Calculated properties

Formula  System  Method  r(N-C), bond formed, in the product geometry [angstrom]  r(H-C), bond formed, in the product geometry [angstrom]
otherwise hydrogen-terminated diamond(110)  reaction NH3(g) → NH2* + H* (dissociative adsorption) at two bonded surface atoms (bare C and bare C), 1.07 nm² cell  r2SCAN+rVV10  1.48  1.09